Simulation summary

Q: What does PBE give for cubic CdLu4Ni [F-43m, cubic]?
A: The largest spin moment on one atom is 0.000 μB.

Task: estimate the PBEsol result for Cd4S3Se [Pm] (remark: without LO-TO splitting).
Answer: highest zone-center phonon 290 cm-1

Task: estimate the PBEsol result for a sheet of NbSeSCl2 (on the lattice of NbSeSBr2).
Answer: mean distance to the nearest neighbour 2.396 Å, height between the outermost atoms 4.296 Å and mean distance from the Cl site to its 2 nearest neighbours 2.615 Å

Task: estimate the PET-OMat-S (machine-learned potential) result for tetragonal Ba2CaO12SrTi4 [I4/mmm, tetragonal] ((110)-plane biaxial strain: +1%).
Answer: energy relative to the unstrained cell 2.275 meV/atom and mean in-plane stress, positive in tension 2.872 GPa

Q: What does LDA give for orthorhombic GeO6Sr2Zr [Pmm2, orthorhombic]?
A: The theoretical smallest direct gap is 2.281 eV.

Q: What does PBE give for hexagonal Ca3SeTe2 [P-6m2, hexagonal]?
A: The hole mass (harmonic mean over directions) is 0.463 m_e, the shear modulus (Hill average) is 22.65 GPa, the Young's modulus (Hill average) is 57.04 GPa, the elastic constant C11 is 67.32 GPa and the elastic constant C12 is 24.82 GPa.

Q: What does PBEsol give for an isolated sheet of ClNiPZn (remark: doubtful: it includes the strain energy of another functional's geometry)?
A: The formation energy is -0.02 eV/atom.

Task: estimate the PBE+U result for tetragonal CdFeLi2O3 [P42/mnm, tetragonal].
Answer: formation energy -1.65 eV/atom